Calculated properties

Compound; Space group; Functional; Mean atoms-in-molecules (AIM) charge on Bi [e]; Mean atoms-in-molecules (AIM) charge on Cu [e]; Mean atoms-in-molecules (AIM) charge on O [e]
Bi2Cu3O8; P21/c; r²SCAN+U; 2.18; 1.26; -1.02